{"compound": "Fe11Si5", "space_group": "Pm-3m", "method": "MS-PBEl", "net magnetic moment [μB/atom]": 0.8}
{"compound": "tetragonal Pt10Mn2AsP", "space_group": "I4/mmm", "system": "spins alternating (101) planes", "method": "PBEsol", "net magnetic moment [μB/atom]": 0.0}
{"compound": "trigonal NiMnCl6", "space_group": "P-31m", "method": "HSE06", "net magnetic moment [μB/atom]": 0.6}
{"compound": "rhombohedral Cr3TaS8", "space_group": "R-3m", "system": "spins up-up-down", "method": "PBEsol", "net magnetic moment [μB/atom]": 0.2}